Relaxed structures from a DFT study of these cases:
- As in place of one Si atom in the top plane of the Co/Si-terminated CoSi2(110) surface
- As in place of one Si atom 1.9 Å below the Co/Si-terminated CoSi2(110) surface
- As in place of one Si atom 3.8 Å below the Co/Si-terminated CoSi2(110) surface

They can include metastable forms, forms that only their symmetry keeps from distorting, and reference structures, such as a clean host or a free molecule. Many lattices were held, and may come from another functional. Learned potentials proposed many of the starting structures, and made any amorphous part.

A slab (1 As, 24 Co and 47 Si atoms), relaxed in rev-vdW-DF2 with the first 24 atoms held:
72
Lattice="9.2596 0 0 -3.0865 8.73 0 0 0 23" pbc="T T F"
Si 0.772 1.091 5.5
Co 3.086 1.091 5.5
Si 5.401 1.091 5.5
Co 0 3.274 5.5
Si 2.315 3.274 5.5
Si 6.945 3.274 5.5
Si -0.772 5.456 5.5
Si 3.858 5.456 5.5
Co 6.173 5.456 5.5
Si 0.772 7.639 5.5
Co 3.086 7.639 5.5
Si 5.402 7.639 5.5
Co 0 0 7.39
Si 2.315 0 7.39
Si 6.945 0 7.39
Si -0.772 2.183 7.39
Si 3.858 2.183 7.39
Co 6.173 2.183 7.39
Si 0.772 4.365 7.39
Co 3.087 4.365 7.39
Si 5.401 4.365 7.39
Si -2.315 6.548 7.39
Co 0 6.548 7.39
Si 2.315 6.548 7.39
Si 0.767 1.091 9.29
Co 3.086 1.09 9.285
Si 5.404 1.096 9.289
Co 0 3.273 9.288
Si 2.313 3.273 9.285
Si 6.946 3.269 9.29
Si -0.772 5.454 9.285
Si 3.858 5.456 9.285
Co 6.172 5.456 9.285
Si 0.771 7.638 9.285
Co 3.087 7.64 9.28
Si 5.405 7.643 9.29
Si 6.946 0.002 11.168
Co 9.256 0.005 11.183
Si -0.761 2.197 11.203
Si 3.861 2.181 11.178
Co 6.179 2.181 11.183
Si 0.771 4.365 11.183
Co 3.089 4.362 11.172
Si 5.4 4.358 11.17
Co -0.004 6.548 11.172
Si 2.308 6.538 11.153
Si 6.942 6.549 11.178
Si -0.778 8.726 11.17
Co 3.08 1.08 13.04
Co 6.164 5.446 13.043
Co 3.075 7.622 13.022
Si 0.754 1.084 13.113
Si 5.406 1.087 13.094
Co 0.017 3.297 13.062
Si 2.317 3.273 13.087
Si 6.944 3.254 13.113
Si 3.842 5.434 13.101
Si -0.773 5.458 13.087
Si 0.756 7.617 13.101
Si 5.396 7.642 13.094
Si 3.869 2.151 14.922
Si 8.485 2.178 14.933
Si 5.373 4.341 14.919
Si 2.314 6.546 14.921
Si 6.914 6.551 14.92
Si -0.782 8.699 14.921
Si 3.835 8.696 14.925
Co 6.17 2.158 14.975
Co 3.075 4.333 14.955
Co -0.026 6.527 14.955
Co 6.152 8.719 14.975
As 0.679 4.235 15.278

A slab (1 As, 24 Co and 47 Si atoms), relaxed in rev-vdW-DF2 with the first 24 atoms held:
72
Lattice="9.2596 0 0 -3.0865 8.73 0 0 0 23" pbc="T T F"
Si 0.772 1.091 5.5
Co 3.086 1.091 5.5
Si 5.401 1.091 5.5
Co 0 3.274 5.5
Si 2.315 3.274 5.5
Si 6.945 3.274 5.5
Si -0.772 5.456 5.5
Si 3.858 5.456 5.5
Co 6.173 5.456 5.5
Si 0.772 7.639 5.5
Co 3.086 7.639 5.5
Si 5.402 7.639 5.5
Co 0 0 7.39
Si 2.315 0 7.39
Si 6.945 0 7.39
Si -0.772 2.183 7.39
Si 3.858 2.183 7.39
Co 6.173 2.183 7.39
Si 0.772 4.365 7.39
Co 3.087 4.365 7.39
Si 5.401 4.365 7.39
Si -2.315 6.548 7.39
Co 0 6.548 7.39
Si 2.315 6.548 7.39
Si 0.766 1.083 9.295
Co 3.086 1.093 9.275
Si 5.401 1.093 9.287
Co 0.002 3.274 9.275
Si 2.319 3.278 9.29
Si 6.936 3.27 9.287
Si -0.769 5.456 9.287
Si 3.858 5.455 9.289
Co 6.175 5.458 9.292
Si 0.772 7.629 9.287
Co 3.088 7.641 9.292
Si 5.405 7.644 9.295
Si 8.451 2.194 11.132
Si -0.747 8.699 11.132
Si 3.847 2.182 11.176
Co 6.157 2.177 11.186
Si 0.776 4.354 11.177
Co 3.092 4.371 11.181
Si 5.403 4.362 11.179
Co 0.002 6.53 11.186
Si 2.313 6.548 11.179
Si 6.945 6.534 11.188
Si 3.846 8.724 11.188
Co 6.164 8.716 11.194
Co 3.077 1.078 13.021
Co -0.007 3.258 13.021
As 0.756 1.066 13.146
Si 5.382 1.1 13.111
Si 6.944 3.236 13.122
Si 2.346 3.315 13.118
Si -0.754 5.439 13.111
Si 3.847 5.437 13.112
Co 6.175 5.435 13.071
Si 0.738 7.624 13.123
Co 3.068 7.632 13.073
Si 5.372 7.594 13.122
Si 6.963 0.018 14.917
Si 5.367 4.331 14.917
Si 2.295 6.499 14.916
Si -2.303 6.566 14.918
Si 3.812 2.116 14.988
Co 6.15 2.172 14.987
Si 0.727 4.297 14.988
Co 3.076 4.346 14.995
Co -0.001 6.52 14.987
Co 6.165 8.714 15.014
Si 2.406 0.012 15.079
Si -0.788 2.271 15.079

A slab (1 As, 24 Co and 47 Si atoms), relaxed in rev-vdW-DF2 with the first 24 atoms held:
72
Lattice="9.2596 0 0 -3.0865 8.73 0 0 0 23" pbc="T T F"
Si 0.772 1.091 5.5
Co 3.086 1.091 5.5
Si 5.401 1.091 5.5
Co 0 3.274 5.5
Si 2.315 3.274 5.5
Si 6.945 3.274 5.5
Si -0.772 5.456 5.5
Si 3.858 5.456 5.5
Co 6.173 5.456 5.5
Si 0.772 7.639 5.5
Co 3.086 7.639 5.5
Si 5.402 7.639 5.5
Co 0 0 7.39
Si 2.315 0 7.39
Si 6.945 0 7.39
Si -0.772 2.183 7.39
Si 3.858 2.183 7.39
Co 6.173 2.183 7.39
Si 0.772 4.365 7.39
Co 3.087 4.365 7.39
Si 5.401 4.365 7.39
Si -2.315 6.548 7.39
Co 0 6.548 7.39
Si 2.315 6.548 7.39
Si 0.768 1.079 9.296
Co 3.088 1.093 9.291
Si 5.404 1.094 9.29
Co -0.001 3.261 9.29
Si 2.317 3.277 9.29
Si 6.939 3.26 9.296
Si -0.737 5.435 9.256
Si 3.847 5.446 9.296
Co 6.166 5.446 9.275
Si 0.762 7.632 9.297
Co 3.075 7.634 9.29
Si 5.37 7.664 9.256
Co 0.001 0.002 11.199
Si 2.351 0.051 11.196
Si 3.853 2.175 11.194
Co 6.172 2.165 11.192
Si 8.487 2.173 11.185
Si 5.364 4.311 11.181
Si 0.763 4.361 11.182
Co 3.071 4.358 11.192
Co 0.002 6.549 11.199
Si 2.308 6.543 11.185
As 6.941 6.542 11.169
Si 3.858 8.72 11.182
Co 0.001 3.267 13.045
Co 6.167 5.447 13.031
Co 3.08 7.637 13.048
Si 0.757 1.078 13.132
Co 3.089 1.094 13.093
Si 5.418 1.097 13.126
Si 2.315 3.291 13.126
Si 6.937 3.261 13.121
Si 3.85 5.444 13.12
Si 0.763 7.621 13.132
Si -0.738 5.445 13.18
Si 5.381 7.666 13.179
Si 3.888 2.223 14.924
Si -0.791 8.701 14.938
Co 9.255 0.002 15.014
Si -0.752 2.198 14.966
Co 6.182 2.194 14.993
Si 0.776 4.332 14.976
Co 3.094 4.376 14.993
Si 5.433 4.41 14.977
Co 0.004 6.543 15.015
Si 6.915 6.506 14.988
Si 2.321 6.567 14.963
Si 3.829 8.726 14.973
